Calculated properties

Formula & Symmetry & Method & Result & measured \\
\hline
CrAu$_{14}$Zn & Amm2, no. 38 & DFT (r2SCAN) & states at the Fermi level per eV per atom of its element (Cr 3d) 0.37; states at the Fermi level per eV per atom of its element (Au 5d) 0.091; states at the Fermi level per eV per atom of its element (Zn 3d) 0.005 & - \\
Heusler Co$_{2}$HfGa & - & DFT (r2SCAN) & colour CIELAB (L*) 73; colour CIELAB (a*) 2; colour CIELAB (b*) -3; colour CIELAB (C*) 4 & - \\
Y$_{6}$PuO$_{12}$ & R-3, no. 148 & r2SCAN shifted to the HSE06 gap & refractive index at 589 nm (across c) 2.07; refractive index at 589 nm (along c) 2.01 & - \\
PtSe$_{2}$ & Cmcm, no. 63 & DFT (r2SCAN) & shear modulus 40.8 GPa; Young's modulus 104 GPa; Poisson ratio 0.27; density 9.65 g/cm³; hydrostatic bulk modulus 68.5 GPa; universal anisotropy index 2.6 & PtSe2 (P-3m1): density = 9.53 g/cm³ \\